Calculated properties

r2SCAN+rVV10 predicts that monoclinic P21/c ZrO₂ with 3.12% cation-site Zn doping and 1.56% of O sites vacant for charge compensation (stress-free, Zr₃₁ZnO₆₃ SQS supercell, one configuration) has an effective coordination number of Zn of 5.5, a mean bond length of Zn of 2.119 Å, an effective coordination number of Zr of 6.6, a mean bond length of Zr of 2.138 Å, an effective coordination number of O of 3.4 and a mean bond length of O of 2.139 Å. r2SCAN+rVV10 predicts that rock salt-type ZnO:Li,Ga (4.17% Li, 4.17% Ga, relative to all cations) (stress-free, Zn₄₄Li₂Ga₂O₄₈ SQS supercell, one configuration) has an effective coordination number of Zn of 5.9, a mean bond length of Zn of 2.122 Å, an effective coordination number of Ga of 6.0, a mean bond length of Ga of 2.011 Å, an effective coordination number of Li of 5.9 and a mean bond length of Li of 2.170 Å. r2SCAN+rVV10 gives Mg-doped wurtzite ZnO with Mg on 33.3% of cation sites ((0001) film, -1% biaxial strain, one Zn₃₂Mg₁₆O₄₈ SQS) an effective coordination number of Zn of 4.0, a mean bond length of Zn of 1.965 Å, an effective coordination number of Mg of 4.0, a mean bond length of Mg of 1.953 Å, an effective coordination number of O of 4.0 and a mean bond length of O of 1.961 Å. r2SCAN+rVV10 gives wurtzite ZnO with Hf on 4.17% of the cation sites and compensating vacancies on 4.17% of the cation sites (stress-free, one quasi-random Zn44Hf2O48 cell) an effective coordination number of Zn of 4.0, a mean bond length of Zn of 1.965 Å, an effective coordination number of Hf of 4.0, a mean bond length of Hf of 1.972 Å, an effective coordination number of O of 3.8 and a mean bond length of O of 1.966 Å. r2SCAN+rVV10 predicts that Be-doped wurtzite ZnO with Be on 8.33% of cation sites (stress-free, Zn₄₄Be₄O₄₈ SQS supercell, one configuration) has an effective coordination number of Zn of 4.0, a mean bond length of Zn of 1.964 Å, an effective coordination number of Be of 4.0, a mean bond length of Be of 1.689 Å, an effective coordination number of O of 3.8 and a mean bond length of O of 1.921 Å. r2SCAN+rVV10 gives wurtzite ZnO with Li on 8.33% of the cation sites and In on 8.33% of the cation sites (stress-free, one quasi-random Zn40Li4In4O48 cell) an effective coordination number of Zn of 3.9, a mean bond length of Zn of 1.966 Å, an effective coordination number of Li of 3.8, a mean bond length of Li of 1.966 Å, an effective coordination number of In of 4.1 and a mean bond length of In of 2.068 Å. r2SCAN+rVV10 predicts that B3-type ZnO with Mg at 66.7% cation-site occupancy (stress-free, Mg₃₂Zn₁₆O₄₈ SQS supercell, one configuration) has an effective coordination number of Zn of 4.0, a mean bond length of Zn of 1.977 Å, an effective coordination number of Mg of 4.0, a mean bond length of Mg of 1.965 Å, an effective coordination number of O of 4.0 and a mean bond length of O of 1.969 Å. r2SCAN+rVV10 gives yttrium-doped zinc blende Zn₀.₆₇Mg₀.₃₃O, 8.33% of cation sites, with vacancy compensation on 4.17% of cation sites (stress-free, Zn₂₆Mg₁₆Y₄O₄₈ SQS supercell, one configuration) an effective coordination number of Zn of 4.0, a mean bond length of Zn of 1.971 Å, an effective coordination number of Mg of 4.0, a mean bond length of Mg of 1.963 Å, an effective coordination number of Y of 4.5 and a mean bond length of Y of 2.197 Å. r2SCAN+rVV10 gives polar o-Hf₀.₅Zr₀.₅O₂ with 3.12% of the cations replaced by Zn and 1.56% of the O sites left vacant as compensation ((111) film, 0% biaxial strain, one Zr₁₆Hf₁₅ZnO₆₃ SQS) an effective coordination number of Zn of 5.0, a mean bond length of Zn of 2.084 Å, an effective coordination number of Hf of 6.7, a mean bond length of Hf of 2.128 Å, an effective coordination number of Zr of 6.7 and a mean bond length of Zr of 2.144 Å. r2SCAN+rVV10 gives Sr-doped layered hexagonal ZnO (4.17% of cation sites, layers held flat) (stress-free, Zn₄₆Sr₂O₄₈ SQS supercell, one configuration) an effective coordination number of Zn of 4.3, a mean bond length of Zn of 2.023 Å, an effective coordination number of Sr of 4.9, a mean bond length of Sr of 2.331 Å, an effective coordination number of O of 4.2 and a mean bond length of O of 2.027 Å. r2SCAN+rVV10 gives wurtzite ZnO with Mg on 8.33% of the cation sites (stress-free, one quasi-random Zn44Mg4O48 cell) an effective coordination number of Zn of 4.0, a mean bond length of Zn of 1.968 Å, an effective coordination number of Mg of 4.0, a mean bond length of Mg of 1.958 Å, an effective coordination number of O of 4.0 and a mean bond length of O of 1.967 Å. r2SCAN+rVV10 predicts that wurtzite-type Zn₀.₆₇Mg₀.₃₃O containing Hf at 2.08% of cation sites and charge-balancing cation vacancies at 2.08% of cation sites (stress-free, Zn₃₀Mg₁₆HfO₄₈ SQS supercell, one configuration) has an effective coordination number of Zn of 4.0, a mean bond length of Zn of 1.971 Å, an effective coordination number of Mg of 4.0, a mean bond length of Mg of 1.964 Å, an effective coordination number of Hf of 4.7 and a mean bond length of Hf of 2.022 Å. r2SCAN+rVV10 gives Ca-doped layered hexagonal ZnO (33.3% of cation sites, layers held flat) (stress-free, Zn₃₂Ca₁₆O₄₈ SQS supercell, one configuration) an effective coordination number of Zn of 4.2, a mean bond length of Zn of 2.037 Å, an effective coordination number of Ca of 4.8, a mean bond length of Ca of 2.244 Å, an effective coordination number of O of 4.2 and a mean bond length of O of 2.094 Å. r2SCAN+rVV10 predicts that Mg-doped layered hexagonal ZnO (41.7% of cation sites, layers held flat) (stress-free, Zn₂₈Mg₂₀O₄₈ SQS supercell, one configuration) has an effective coordination number of Zn of 4.7, a mean bond length of Zn of 2.039 Å, an effective coordination number of Mg of 4.8, a mean bond length of Mg of 2.030 Å, an effective coordination number of O of 4.7 and a mean bond length of O of 2.035 Å. r2SCAN+rVV10 gives Mg-doped wurtzite ZnO with Mg on 50% of cation sites ((0001) film, +1% biaxial strain, one Zn₂₄Mg₂₄O₄₈ SQS) an effective coordination number of Zn of 4.0, a mean bond length of Zn of 1.980 Å, an effective coordination number of Mg of 4.0, a mean bond length of Mg of 1.970 Å, an effective coordination number of O of 4.0 and a mean bond length of O of 1.975 Å. r2SCAN+rVV10 gives titanium-doped zinc blende Zn₀.₆₇Mg₀.₃₃O, 2.08% of cation sites, with vacancy compensation on 2.08% of cation sites (stress-free, Zn₃₀Mg₁₆TiO₄₈ SQS supercell, one configuration) an effective coordination number of Zn of 4.0, a mean bond length of Zn of 1.969 Å, an effective coordination number of Mg of 4.0, a mean bond length of Mg of 1.956 Å, an effective coordination number of Ti of 3.9 and a mean bond length of Ti of 1.827 Å. r2SCAN+rVV10 predicts that B3-type ZnO with Cd at 25% cation-site occupancy (stress-free, Zn₃₆Cd₁₂O₄₈ SQS supercell, one configuration) has an effective coordination number of Zn of 4.0, a mean bond length of Zn of 1.972 Å, an effective coordination number of Cd of 4.0, a mean bond length of Cd of 2.173 Å, an effective coordination number of O of 3.8 and a mean bond length of O of 2.003 Å. r2SCAN+rVV10 predicts that strontium-doped Zn₀.₆₇Mg₀.₃₃O, rocksalt phase, doping level 8.33% of cation sites (stress-free, Zn₂₈Mg₁₆Sr₄O₄₈ SQS supercell, one configuration) has an effective coordination number of Zn of 5.7, a mean bond length of Zn of 2.138 Å, an effective coordination number of Mg of 5.8, a mean bond length of Mg of 2.112 Å, an effective coordination number of Sr of 6.0 and a mean bond length of Sr of 2.358 Å. r2SCAN+rVV10 predicts that polar o-ZrO₂ with 3.12% of the cations replaced by Zn and 1.56% of the O sites left vacant as compensation ((111) film, +2% biaxial strain, one Zr₃₁ZnO₆₃ SQS) has an effective coordination number of Zn of 5.0, a mean bond length of Zn of 2.098 Å, an effective coordination number of Zr of 6.5, a mean bond length of Zr of 2.149 Å, an effective coordination number of O of 3.3 and a mean bond length of O of 2.149 Å. r2SCAN+rVV10 predicts that rock salt-type ZnO:Na,Sc (4.17% Na, 4.17% Sc, relative to all cations) (stress-free, Zn₄₄Na₂Sc₂O₄₈ SQS supercell, one configuration) has an effective coordination number of Zn of 5.9, a mean bond length of Zn of 2.128 Å, an effective coordination number of Sc of 6.0, a mean bond length of Sc of 2.113 Å, an effective coordination number of Na of 6.0 and a mean bond length of Na of 2.261 Å. r2SCAN+rVV10 gives ZnO constrained to the flat-layered hexagonal structure with Mg (25% of total cations) segregated to every second cation layer along [0001] (Zn₃₆Mg₁₂O₄₈ supercell, cell shape and volume relaxed to zero stress) an effective coordination number of Zn of 4.7, a mean bond length of Zn of 2.036 Å, an effective coordination number of Mg of 4.7, a mean bond length of Mg of 2.032 Å, an effective coordination number of O of 4.7 and a mean bond length of O of 2.035 Å. r2SCAN+rVV10 gives wurtzite ZnO with Li on 4.17% of the cation sites and Y on 4.17% of the cation sites (stress-free, one quasi-random Zn44Li2Y2O48 cell) an effective coordination number of Zn of 4.0, a mean bond length of Zn of 1.968 Å, an effective coordination number of Li of 4.0, a mean bond length of Li of 1.976 Å, an effective coordination number of Y of 4.0 and a mean bond length of Y of 2.136 Å. r2SCAN+rVV10 predicts that Be-doped wurtzite ZnO with Be on 16.7% of cation sites (stress-free, Zn₄₀Be₈O₄₈ SQS supercell, one configuration) has an effective coordination number of Zn of 4.0, a mean bond length of Zn of 1.962 Å, an effective coordination number of Be of 3.9, a mean bond length of Be of 1.685 Å, an effective coordination number of O of 3.6 and a mean bond length of O of 1.879 Å. r2SCAN+rVV10 gives zinc blende Zn0.67Mg0.33O with uncompensated vacancies on 6.25% of the O sites (stress-free, Zn₃₂Mg₁₆O₄₅ SQS supercell, one configuration) an effective coordination number of Zn of 3.6, a mean bond length of Zn of 1.973 Å, an effective coordination number of Mg of 4.0, a mean bond length of Mg of 1.956 Å, an effective coordination number of O of 4.0 and a mean bond length of O of 1.966 Å. r2SCAN+rVV10 predicts that B3-type ZnO with Cd at 33.3% cation-site occupancy (stress-free, Zn₃₂Cd₁₆O₄₈ SQS supercell, one configuration) has an effective coordination number of Zn of 4.0, a mean bond length of Zn of 1.972 Å, an effective coordination number of Cd of 4.0, a mean bond length of Cd of 2.178 Å, an effective coordination number of O of 3.8 and a mean bond length of O of 2.018 Å. r2SCAN+rVV10 gives wurtzite ZnO with La on 12.5% of the cation sites and compensating vacancies on 6.25% of the cation sites (stress-free, one quasi-random Zn39La6O48 cell) an effective coordination number of Zn of 4.0, a mean bond length of Zn of 1.973 Å, an effective coordination number of La of 4.9, a mean bond length of La of 2.363 Å, an effective coordination number of O of 3.5 and a mean bond length of O of 1.989 Å. r2SCAN+rVV10 gives layered hexagonal (held flat) ZnO (clamped to the wurtzite phase's (0001) plane at -1% biaxial strain) an effective coordination number of Zn of 3.1, a mean bond length of Zn of 1.848 Å, an effective coordination number of O of 3.1 and a mean bond length of O of 1.848 Å. r2SCAN+rVV10 gives an anatase TiO₂ supercell of 8 formula units with 1 Zn and 1 W substituting for Ti (lowest-energy configuration in the search, zero-stress geometry, symmetry P4̄2m) (remark: not checked against measurements) an effective coordination number of Zn of 5.9, a largest displacement of Zn from its ideal site of 0.00 Å, a mean bond length of W of 1.906 Å, a shortest bond of W of 1.875 Å, an effective coordination number of W of 5.8 and a largest displacement of W from its ideal site of 0.00 Å. r2SCAN+rVV10 predicts that wurtzite ZnO with Ca on 25% of the cation sites ((0001) film at -3% biaxial strain, one quasi-random Zn36Ca12O48 cell) has an effective coordination number of Zn of 4.0, a mean bond length of Zn of 1.963 Å, an effective coordination number of Ca of 4.0, a mean bond length of Ca of 2.202 Å, an effective coordination number of O of 3.7 and a mean bond length of O of 1.996 Å. r2SCAN+rVV10 gives indium-doped zinc blende ZnO, 4.17% of cation sites, with vacancy compensation on 2.08% of cation sites (stress-free, Zn₄₅In₂O₄₈ SQS supercell, one configuration) an effective coordination number of Zn of 4.0, a mean bond length of Zn of 1.965 Å, an effective coordination number of In of 3.9, a mean bond length of In of 2.056 Å, an effective coordination number of O of 3.9 and a mean bond length of O of 1.969 Å. r2SCAN+rVV10 gives Cd-doped wurtzite ZnO with Cd on 25% of cation sites ((0001) film, +3% biaxial strain, one Zn₃₆Cd₁₂O₄₈ SQS) an effective coordination number of Zn of 4.0, a mean bond length of Zn of 1.992 Å, an effective coordination number of Cd of 4.1, a mean bond length of Cd of 2.202 Å, an effective coordination number of O of 3.8 and a mean bond length of O of 2.024 Å. r2SCAN+rVV10 gives Mg-doped layered hexagonal ZnO (16.7% of cation sites, layers held flat) (stress-free, Zn₄₀Mg₈O₄₈ SQS supercell, one configuration) an effective coordination number of Zn of 4.5, a mean bond length of Zn of 2.030 Å, an effective coordination number of Mg of 4.7, a mean bond length of Mg of 2.027 Å, an effective coordination number of O of 4.6 and a mean bond length of O of 2.029 Å.